First-principles data

| crystal | case | method | remark | result |
|---|---|---|---|---|
| atomic Cl adsorbed on Co/Si-terminated CoSi(100) precovered with 2.6 acac per nm² | 1.56 nm² cell, acac: acetylacetonate | RPBE//rev-vdW-DF2 | the same calculation in rev-vdW-DF2 missed its lab check on clean surfaces | E<sub>ads</sub> (negative if bound) -2.66 eV |
| CF<sub>4</sub> on rutile SnO<sub>2</sub>(110) with a fluorinated surface of 4.7 terminal and 4.7 bridging F per nm² | coverage 0.78 per nm², intact | RPBE-D3//r2SCAN+rVV10 | not checked against measurements; depends on the slab's thickness | adsorption energy E<sub>ads</sub> (negative = exothermic) -0.10 eV |
| Si3H8 adsorbed on Si-terminated TaSi2(10-12) precovered with 7.9 Cl per nm² | 1.53 nm² cell | r2SCAN+rVV10//rev-vdW-DF2 | the same calculation in rev-vdW-DF2 missed its lab check on clean surfaces; the surface itself rearranges; the layer rearranges into a lower form than its reference; an adsorbed state may be short-lived; it may split as it lands; may include a further rebuilding of the surface | E<sub>ads</sub> (negative if bound) -0.40 eV |
| PF<sub>3</sub> on Si-terminated MnP-type RhSi(011) (cell axes b < a < c) pre-covered with 12.6 Si/nm² | 1.58 nm² cell | r2SCAN+rVV10//rev-vdW-DF2 | the same calculation in rev-vdW-DF2 missed its lab check on clean surfaces; the search may have missed a lower arrangement of the layer | E<sub>ads</sub> (negative if bound) -0.60 eV; weakening of adsorption relative to the clean surface (positive if weaker) 0.86 eV |
| HCOOH adsorbed on Ir(211) precovered with 1.6 hfac per nm² | 1.82 nm² cell, hfac: hexafluoroacetylacetonate | RPBE//rev-vdW-DF2 | the same calculation in rev-vdW-DF2 missed its lab check on clean surfaces | E<sub>ads</sub> (negative if bound) -0.65 eV |
| adsorbed AlI on RhAl(110) (mixed Al/Rh termination, Cl precoverage 6.9 nm⁻²) | 1.01 nm² cell | rev-vdW-DF2 | this method missed its lab check on clean surfaces; an adsorbed state may be short-lived | E<sub>ads</sub> (negative if bound) -3.22 eV; weakening of adsorption relative to the clean surface (positive if weaker) -0.12 eV |
| EtCpH adsorbed on Ni/Si-terminated NiSi(111) precovered with 1.9 (EtCp) per nm² | 1.54 nm² cell, EtCpH: 1-ethylcyclopentadiene | RPBE//rev-vdW-DF2 | the same calculation in rev-vdW-DF2 missed its lab check on clean surfaces | E<sub>ads</sub> (negative if bound) 0.11 eV |
| Cl<sub>2</sub> adsorption on OH- and H-covered Ge(100)-2×1, one OH and one H per dimer, all OH on the same side of the row | coverage 0.78 per nm², intact | ωB97M-V//r2SCAN+rVV10 | not checked against measurements; at best metastable, as a reacted form is lower in r2SCAN+rVV10 | adsorption energy E<sub>ads</sub> (negative = exothermic) -0.29 eV |
| SiH<sub>3</sub>N(CH<sub>3</sub>)<sub>2</sub> adsorbed on a silicon-terminated NbSi<sub>2</sub>(10-12) slab precovered with 6.5 bromine atoms per nm² | 1.53 nm² cell | optB88-vdW//rev-vdW-DF2 | the same calculation in rev-vdW-DF2 missed its lab check on clean surfaces; the surface itself rearranges | E<sub>ads</sub> (negative if bound) -0.55 eV |
| PH<sub>3</sub> on 4H-SiC(000-1) terminated by one H atom per surface C atom | coverage 1.02 per nm², intact | HSE06-D3//r2SCAN+rVV10 | not checked against measurements | adsorption energy E<sub>ads</sub> (negative = exothermic) -0.24 eV |
| MeOH adsorbed on InP(100)-(2×2), ending in P dimers with one H each | coverage 0.72 per nm², intact | HSE06-D3//r2SCAN+rVV10 | not checked against measurements | adsorption energy E<sub>ads</sub> (negative = exothermic) -0.49 eV |
| SiHMe3 adsorbed on hydroxylated bixbyite In2O3(111), with 3.4 bridging OH per nm² | coverage 0.56 per nm², intact | rev-vdW-DF2//r2SCAN+rVV10 | not checked against measurements; at best metastable, as a reacted form is lower in r2SCAN+rVV10 | adsorption energy E<sub>ads</sub> (negative = exothermic) -0.57 eV |